compound  symmetry  system  theory  remark  interatomic distance of the Cu-Cu neighbours stretched most by the load at 14% strain in shear [Å]  interatomic distance of the Cu-Cu neighbours stretched most by the load at 17.5% strain in shear [Å]  interatomic distance of the Cu-Cu neighbours stretched most by the load at 21% strain in shear [Å]  interatomic distance of the Cu-Cu neighbours stretched most by the load at 24.5% strain in shear [Å]  interatomic distance of the Cu-Cu neighbours stretched most by the load at 28% strain in shear [Å]  interatomic distance of the Cu-Cu neighbours stretched most by the load at 31.5% strain in shear [Å]
Cu  Fm-3m  shear plane (111), shear direction [-1-12], remaining stresses zero  r2SCAN  past the first instability in r2SCAN  2.640  2.683  2.731  2.783  2.835  2.890